Computed values

When CF2O* on Rh(111) is calculated with detailed balance with unit sticking on r2SCAN+rVV10//rev-vdW-DF2 (remark: the same calculation in rev-vdW-DF2 missed its lab check on binding energies; the slab's lower magnetic state isn't used), the desorption rate constant at 200 °C, log10(k/s⁻¹) is 8.1, the desorption rate constant at 300 °C, log10(k/s⁻¹) is 9.7 and the desorption rate constant at 400 °C, log10(k/s⁻¹) is 10.7.

When Zn on the Ca site in alpha-calcium difluoride is calculated with r2SCAN with HSE06 band edges (remark: a further charge may be stable), the most positive thermodynamically stable charge state is 0.00 e and the lowest stable defect charge state is -2 e.

When an O atom (bonded to C and Si, and to Al of the surface; O-C 1.45 Å, O-Si 1.74 Å, O-surface Al 2.07 Å) of intact adsorbed Si(OEt)4 on clean NiAl(110) surface (coverage 1.08 × 10¹⁴ cm⁻²) is calculated with RPBE ΔSCF on r2SCAN+rVV10 geometries (remark: its lab check passed, but had no case like this; partly dissociated, with a bond stretched by over 18%), the BE(O 1s) relative to the Fermi edge with single-line experimental calibration is 532.47 eV.

When Si on Hf's site in HfSiO4 (space group I41/amd) (charge +1, spin 1/2, about C1 symmetry, nucleus: Si with 4 O at 1.57 to 1.67 Å, 1.67 Å from the atom with the most spin) is calculated with PBEsol on HSE06 geometries (remark: a lower, rearranged state exists), the local spin population from Voronoi analysis is -0.011 electrons.